According to PBEsol, SrCaAg4S4 (#12) has an electron effective mass m* of 0.14 m_0.
At the r2SCAN+D4 level, KGaPH (#156) shows an electron effective mass m* of 0.17 m_0.
At the r2SCAN level, In4AlAsP4 (#160) shows an electron effective mass m* of 0.09 m_0.
According to LDA, SrAg2S2 (#164) has an electron effective mass m* of 0.14 m_0.